formula & symmetry & case & theory & remark & result \\
\hline
the reactant complex of the gas-phase oxidative addition RuCl2(CO)2 + CH3CH2I → Ru(C2H5)Cl2I(CO)2 & - & singlet & PW6B95-D3(BJ)//ωB97X-D3(BJ) & not checked against measurements & H − H(separated reactants) at 298 K -95.8 kJ/mol \\
a-Ga-Zn-O (cation ratio Ga:Zn = 2:1) & - & O atom (bonded to 3 Ga; 2.97 Å from the defect) at an O vacancy holding two H (charge 0; as two H on metals; the missing O was bonded to 2 Ga and 2 Zn; nearest metals Zn at 1.7 Å, Ga at 2.0 Å, Ga at 2.2 Å, Zn at 2.4 Å and Zn at 3.5 Å) & r2SCAN meta-GGA & such values missed their lab check; a learned potential made the glass & nuclear quadrupole coupling constant C_Q of ¹⁷O 5.37 MHz; EFG asymmetry parameter η 0.50 \\
Ge(111) with a monolayer of H (one on each outermost Ge atom) & - & etch step (*Ge)3Ge(OCH3) + H2O(g) → (*Ge)2Ge(OCH3)(OH) + *GeH (H2O breaking the Ge-Ge back bond), 1.25 nm² surface cell & transition-state theory on HSE06-D3(BJ)//r²SCAN+rVV10 with a ωB97M-V cluster correction & r2SCAN+rVV10 missed its lab check on barriers & log₁₀[r(1 Torr, 25 °C)/s⁻¹] for reaction from the gas phase (r per free site) -29.6; log₁₀[r(1 Torr, 250 °C)/s⁻¹] for reaction from the gas phase (r per free site) -15.8; log₁₀[r(1 Torr, 600 °C)/s⁻¹] for reaction from the gas phase (r per free site) -8.4; log10 of the rate constant in s⁻¹ for reaction from the adsorbed state at 25 °C -25.3; log10 of the rate constant in s⁻¹ for reaction from the adsorbed state at 250 °C -9.6; log10 of the rate constant in s⁻¹ for reaction from the adsorbed state at 600 °C -1.2 \\
interstitial oxygen near the interface between amorphous Al$_2$O$_3$ and bixbyite In$_2$O$_3$(001) & - & 2.7 Å into the amorphous Al2O3 from interface 2, bonded to 1 Al + 1 In + 1 O at charge +2, bonded to 3 Al at charge -2 & HISS & one site in one model; the defect moves or rebonds away from this site; not converged with the cell's size; its depth differs with its charge; the same calculation in HSE06 missed its lab check & ε(0/-2) relative to the valence band maximum of bixbyite In$_2$O$_3$ 3.33 eV \\
a-InGaZnO (In:Ga:Zn = 2:1:2) & - & O atom (bonded to 2 In and 1 Ga; to 2 In and 2 Ga without the defect; 2.58 Å from the defect) at an O vacancy with one H 3.2 Å away (charge -1; as H on metal; the missing O was bonded to 1 In, 1 Ga and 2 Zn; the metals nearest to the vacant site are Ga at 1.5 Å, In at 1.9 Å, Zn at 2.2 Å, In at 3.0 Å and In at 3.6 Å) & HSE06 on r²SCAN geometries & such values missed their lab check; a learned potential made the glass; metals trap two of the electrons, and in HSE06 such forms are almost never as stable as charge +1 & nuclear quadrupole coupling constant C_Q of ¹⁷O 4.63 MHz \\
2H-AlN & - & Ga incorporated on the Al sublattice neighboring a N interstitial, most favourable atomic arrangement for each defect charge & DD-r²SCAN & not checked against measurements & relaxation volume in charge state +2 with the Fermi level at the valence band maximum 14.1 Å^3; relaxation volume at charge +2, Fermi level at the bottom of the conduction band 28.1 Å^3; gradient of formation energy against tensile biaxial strain, (001) plane, charge +2, p-type limit (E$_F$ at VBM) -40 meV/%; strain derivative of the defect formation energy for uniaxial stress along [100] (tensile strain positive), charge state +2, E$_F$ at the VBM, minimum over defect orientations -21 meV/%; strain coefficient of the formation energy (tension positive) for uniaxial loading along [100] with free lateral relaxation, most positive over orientations, charge +2, Fermi level at E$_V$ -5 meV/% \\
fluorine diffusion along the coincidence-site-lattice interface between rhodium (111) and nitrogen-terminated TiN(111) & - & 16:13 lattice match, 13.9° rotation, strains of -0.4% and -0.4% in TiN & RPBE & the same calculation in r2SCAN missed its lab check; an idealized interface; metastable, as the host can rebuild around the defect; some host atoms leave their sites in the lowest form & segregation energy relative to the most stable site in bulk Rh (negative = favourable) -1.84 eV \\
CF$_3$C(O)$_2$CHC(CF$_3$)O* → hfac* + O* reaction on the (100) facet of Rh & - & hfac: hexafluoroacetylacetonate & r²SCAN+rVV10//rev-vdW-DF2 & not checked against measurements & reaction energy with each species adsorbed separately -0.71 eV \\
alpha-quartz SiO$_2$ & - & S incorporated on the O sublattice neighboring an O interstitial, most favourable atomic arrangement for each defect charge & DD-r²SCAN & not checked against measurements & (+/0) level relative to the valence band maximum 4.09 eV; shift per unit pressure of the (+1/0) defect level measured from the valence band edge, E$_T$ − E$_V$ 33 meV/GPa; pressure coefficient of the depth of the (+1/0) charge transition level below the conduction band edge 96 meV/GPa \\
hydroxylated monoclinic ZrO2(001), with 7.5 bridging OH per nm² & - & etch step *Zr + *OH + HCl(g) + H2O(g) → *Zr-Cl + H2O(g) + H2O(g) (HCl turning OH into H2O, with H2O as the proton's relay), 1.07 nm² cell & RPBE//r²SCAN+rVV10 & not checked against measurements & reaction energy ΔE$_r$ (free reactants → free products) -0.06 eV; ΔE$_{rxn}$ (separated reactants → separated products, best site found) 0.07 eV; relative energy of the adsorbed product state (separated reactants = 0) -0.72 eV \\
a-InGaZnO (In:Ga:Zn = 3:2:1) & - & 13 non-hydroxyl O atoms (those within 4 Å of the defect) at interstitial H (charge -1; as a hydroxyl; nearest metals In at 2.5 Å, In at 2.6 Å, Ga at 2.6 Å, In at 2.6 Å and In at 2.8 Å) & r2SCAN meta-GGA & not checked against measurements; a learned potential made the glass; it may ionize in a larger cell; metals trap two of the electrons, and in HSE06 such forms are almost never as stable as charge +1; without the cell's charged background, about 0.2 eV higher per unit of positive charge & mean initial-state chemical shift in O 1s binding energy with respect to the same sites in the defect-free host -0.08 eV \\
gas-phase proton-transfer reaction Ru(NH$_2$)Cl$_3$ + NH$_3$ → Ru(NH$_2$)$_2$Cl$_2$ + HCl & - & - & PBE0-D3(BJ)//ωB97X-D3(BJ) & the same calculation in ωB97M-V missed its lab check on transition metals' reaction enthalpies & ΔH$_r$(T = 298 K) 10.2 kJ/mol \\
aqueous reaction Hf(OSiH$_3$)$_2$(OH)-OSiH$_3$ + F⁻ (Hf–O cleavage, Hf silicate cluster model) & - & microsolvated by 3 extra waters, 1 mol/L etchant, metal binds the entering ligand first & ωB97M-V/SMD//B3LYP-D4 & this method missed its lab check; the change with temperature is unreliable; the metal has fewer neighbors than in many solids, so may react far more easily than its film; the metal may hold too few waters; ωB97M-V's barriers on metals are below measured ones; forms with a further bridge, which can be much lower, were left out & Gibbs free energy of activation ΔG‡ at 80 °C for the greatest climb from the reactants or any previously reached minimum 64.3 kJ/mol; log10 of the pseudo-first-order Eyring rate constant per bond in s⁻¹ at 80 °C and 1 mol/L etchant 3.4 \\
β-Ga2O3 & C2/m & Ge on Ga's site next to Zn on Ga's site, charge +1, spin 1/2, on the Ga site with 4 O at a mean 1.84 Å and the Ga site with 4 O at a mean 1.84 Å, about C1 symmetry, nucleus: Ga with 4 O at 1.81 to 1.91 Å, 1.91 Å from the atom with the most spin & r²SCAN on HSE06 geometries & the isotropic part lacks core polarization; in a test radical the isotropic part was over 25% off the all-electron value & isotropic hf interaction constant a of ⁶⁹Ga -66.1 MHz; b(⁶⁹Ga) (axial hf term, A∥ = a + 2b) -1.18 MHz \\
reaction Ru(hfac)2(CO)2* → Ru(hfac)2(CO)* + CO* on Ru(0001) precovered with 13.2 Al per nm² & - & 1.59 nm² cell, hfac: hexafluoroacetylacetonate & RPBE//rev-vdW-DF2 & the surface itself rearranges; the search may have missed a lower arrangement of the layer & transition-state level on the energy profile, with the gas-phase reactant as zero 0.49 eV \\
Cu & Fm-3m & pair of substitutional Ni and S atoms on the Cu sublattice, separated by 4.40 Å, their lattice sites by 4.37 Å, 2 host atoms adjacent to both, 108-site supercell & r2SCAN meta-GGA & - & relaxation volume difference ΔΩ$_{rel}$ (pair minus sum of isolated defects) -0.2 Å^3; maximum host-atom displacement 0.04 angstrom; Ni Bader charge -0.06 e; minimum Ni-Cu distance 2.50 angstrom; off-center displacement of Ni 0.01 angstrom; S Bader charge -0.75 e \\
C & Fd-3m & Mg–vacancy pair, charge +1, spin 3/2, about C2h symmetry, nucleus: C with 4 C at 1.54 to 1.56 Å, 4.46 Å from the atom with the most spin, mean of 8 alike & HSE06 hybrid DFT & a state with opposed spins is lower; the ground state is unsure & ¹³C hyperfine A-tensor eigenvalue closest to zero 4.47 MHz; middle principal component of the carbon-13 HFC tensor (ordered by magnitude) 4.56 MHz; ¹³C hyperfine tensor eigenvalue with the largest absolute value 7.18 MHz; part of the ¹³C hyperfine constant a$_{iso}$ due to core-electron spin polarization -0.71 MHz \\
pristine Cu$_2$O (111) facet & - & O atom (bonded to H and C, and to Cu of the surface; donating an H bond to O) of intact adsorbed iPrOH, areal coverage of 0.81 per square nanometer & HSE06 ΔSCF on r²SCAN+rVV10 geometries & not checked against measurements; another termination may be more stable; the surface is metastable, as it has a lower form; includes a rearrangement of the slab & ΔE$_B$(O 1s) relative to O bonded to H and C in the free 2-propanol molecule 0.08 eV \\
a-SiOC (9 at.% C, H-free, Si$_{42}$C$_{10}$O$_{64}$ supercell) & - & reaction Si-C + H2S → Si-SH + H-C of one molecule with one Si-C bond, for a representative 1.88 Å bond between the Si under attack (bound to 2 O, 2 C) and the leaving-group C (bound to 4 Si, at 87°, 109° and 139° to the bond) & r²SCAN on r²SCAN+rVV10 geometries & not checked against measurements; the glass is a bond-switching model & energy of the unreacted molecule adjacent to the bond vs. the isolated molecule and guest-free glass -0.17 eV \\
ZrHfO$_4$ & Pc & F incorporated on the O sublattice neighboring Ti incorporated on the Hf sublattice, polar orthorhombic phase, Hf and Zr in alternate (001) planes, charge 0, spin 1/2, on the O site with 2 Hf and 1 Zr at a mean 2.11 Å, about C1 symmetry, nucleus: F with 1 Ti at 2.15 Å, 1 Hf at 2.27 Å and 1 Zr at 2.29 Å, part of the defect, 2.15 Å from the atom with the most spin & r²SCAN on HSE06 geometries & - & N↑ − N↓ in the atom's Voronoi cell 0.015 electrons \\
F-terminated amorphous Al$_2$O$_3$ (7.2 F nm⁻²) & - & C atom (bonded to 3 H and N; one of 4 alike) of intact adsorbed SiMe2(NMe2)2, areal coverage of 0.90 per square nanometer & PBEsol ΔSCF on r²SCAN+rVV10 geometries & not checked against measurements; one small patch, and a learned potential made the glass; the surface is metastable, as it has a lower form & C 1s CLS (ref.: C bonded to 3 H and 1 N in BDMADMS gas) 1.45 eV \\
F$_2$ on the GaN(0001) surface with 3/4 ML OH and 1/4 ML H$_2$O on the top Ga atoms & - & adsorbed as the whole molecule, 0.95 per square nanometre & HSE06-D3//r²SCAN+rVV10 & not checked against measurements; the slab has an unscreened polarization field; the surface is metastable, as it has a lower form; at best metastable, as a reacted form is lower in r2SCAN+rVV10 & electronic adsorption energy ΔE$_{ads}$, exothermic negative 0.20 eV \\
substitutional Bi at the Σ9 (221)[1-10] symmetric tilt grain boundary of fcc Al & - & 0.48 nm² of boundary per Bi atom, tensile test along the boundary normal at T = 0 K, in-plane lattice constants held fixed, 80-site bicrystal, shortest in-plane dimension 5.6 Å, boundary separation 14 Å & r2SCAN meta-GGA & not checked against measurements & last normal stress before it first gives way 1.2 GPa \\
gas-phase ligand exchange PtH2(CH3)Cp + BH3 → PtH3Cp + BH2CH3 & - & - & ωB97X-D3(BJ) & - & entropy of reaction at 298 K and 1 bar 37.6 J/(mol K); vibrational zero-point term in Δ$_r$H 0.5 kJ/mol \\
a bilayer of SnSSe (Se-Sn-S from the bottom) on HfSe2 in AbC CbA stacking & - & sites lettered from the bottom, anions in capitals, strained to a common lattice & optB86b-vdW & not checked against measurements & potential step (top vacuum minus bottom vacuum) -284.8 mV \\
wurtzite BeO & - & B incorporated on the Be sublattice neighboring a Be-site vacancy, charge state -1 & r2SCAN meta-GGA & such values missed their lab check, which had only other elements & beryllium 1s initial-state chemical shift in binding energy, referenced to the perfect lattice and averaged over the 2 atoms in the lower-valued of 2 distinct sets lying 2.3 Å from the centre of the defect -0.80 eV; average initial-state Be 1s core-level shift (CLS, binding-energy scale) from pristine bulk for 2 atoms in the shell 2.3 Å from the defect center, higher in value of the shell's 2 environments -0.53 eV; initial-state Be 1s core-level binding energy shift relative to the pristine crystal for an atom 3.3 Å from the defect center -1.10 eV; initial-state Be 1s core-level shift (CLS) in binding energy vs. pristine bulk, mean over 2 atoms 3.5 Å from the defect centre -1.12 eV; initial-state Be 1s core-level shift (CLS) in binding energy vs. pristine bulk, mean over 2 atoms 3.8 Å from the defect centre -1.10 eV \\
a-In-Zn-O (cation ratio In:Zn = 2:1) & - & O atom (bonded to 4 In; 2.85 Å from the defect) at an O vacancy (charge 0; the missing O was bonded to 3 In and 1 Zn; nearest metals Zn at 1.8 Å, In at 1.8 Å, In at 2.5 Å, In at 2.7 Å and Zn at 3.8 Å) & HSE06 on r²SCAN geometries & such values missed their lab check; a learned potential made the glass & nuclear quadrupole coupling constant C_Q of ¹⁷O 2.55 MHz \\
Aurivillius-phase Ta$_2$Bi$_2$SrO$_9$ & Cmc2$_1$ & C incorporated on the Bi sublattice, at the chemical-potential limit giving the lowest formation energy, Δμ(C) = -0.5 eV, Δμ(Bi) = 0 eV (elemental references) & r²SCAN with HSE06 band edges & not checked against measurements & formation energy E$_f$ of the defect with charge +1 for a Fermi level at the top of the valence band -0.45 eV; formation energy E$_f$ of the defect with charge -1 for a Fermi level at the top of the valence band 7.06 eV; formation energy ΔE$_f$ with the Fermi level at the center of the bandgap 1.43 eV \\
reaction Ni(CH2CHCH2)(Cp)* → Ni(CH2CHCH2)* + (Cp)* on Ni/Si-terminated NiSi(111) precovered with 4.3 I per nm² & - & surface cell area 1.16 nm² & optB88-vdW//rev-vdW-DF2 & the same calculation in rev-vdW-DF2 missed its lab check on clean surfaces' barriers; the layer rearranges into a higher form than its reference, and a lower one may exist; DFT didn't follow the whole path & activation energy from the adsorbed reactant 0.65 eV \\
fluorinated wurtzite ZnO(10-10), with 11.9 F per nm² & - & C atom (in C5H7O2; bonded to O and 2 C; one of 2 alike) of reacted acetylacetone (enol) (split into C5H7O2 (on Zn) and H (on O)), coverage 0.75 per nm² & HSE06 ΔSCF on r²SCAN+rVV10 geometries & not checked against measurements; the surface is metastable, as it has a lower form; other products may be lower & C 1s CLS relative to the C bonded to O and 2 C in gas-phase acetylacetone (Hacac), with C–O bond 1.25 Å and C–C bonds 1.43 to 1.50 Å 0.39 eV \\
polar orthorhombic (Pca21) ZrO2 with Al on 6.25% of the cation sites and W on 3.12% of the cation sites & - & stress-free, one quasi-random Zr29Al2WO64 cell, uniform polarization reversal with oxygen crossing the cation planes, through Pbcm & r2SCAN meta-GGA & not checked against measurements & transition-state energy for polarization switching, relative to the initial polar state 151.5 meV per formula unit; ΔE between final and initial polarization states, E$_{final}$ − E$_{initial}$, with dopants kept on their original sites 5.4 meV per formula unit; c-axis spontaneous polarization, half the polarization change on switching 85.0 μC/cm2 \\
TaC & Fm-3m & unsupported Ø 0.6 nm nanowire with [110] axial orientation, made, modeled as a periodic Ta$_4$C$_4$ cell of 8 atoms & r2SCAN meta-GGA & magnetic here, unlike the bulk, perhaps spuriously & average bond length change upon relaxation from the ideal cut -4.1 %; maximum transverse internuclear separation d$_{max}$ in the wire 4.9 angstrom \\